| Compound | Space group | Functional | Compression modulus [GPa] |
|---|---|---|---|
| tetragonal Hf7Ni8Sn4Sb4 | I-4m2, #119 | r²SCAN+rVV10 | 133 |
| trigonal KY2Zr3N6 | P-3m1, #164 | r²SCAN+rVV10 | 163 |
| triclinic Al7IrW12O48 | P1, #1 | r2SCAN | 48 |
| orthorhombic TiVB3 | Cmcm, #63 | PBEsol | 277 |
| Be2GaGeSiN5 | C222 | r2SCAN | 218 |
| orthorhombic LaTi3Bi4 | Fmmm, #69 | r²SCAN+rVV10 | 75 |
| orthorhombic Ba2Bi2O5 | Pbam, #55 | r²SCAN+U | 71 |
| triclinic Al4Sn3Ta3S20 | P1, #1 | r2SCAN | 29 |
| trigonal MgIn4Te4 | P-3m1, #164 | r²SCAN+rVV10 | 43 |
| YTi2O4 | Cmcm | r2SCAN | 195 |
| rhombohedral CaMnO2 | R-3m, #166 | r2SCAN | 137 |
| orthorhombic PdAuRe2N4 | Pmma, #51 | r2SCAN | 282 |
| Sm4Re3Al5 | P21 | r2SCAN | 105 |
| cubic Sn(SeO3)2 | Pa-3, #205 | r²SCAN+rVV10 | 45 |
| MnAu3Pb2Sn2 | P-3m1 | r2SCAN | 72 |
| monoclinic Na4Mo3Te5 | P2_1/c, #14 | r2SCAN | 24 |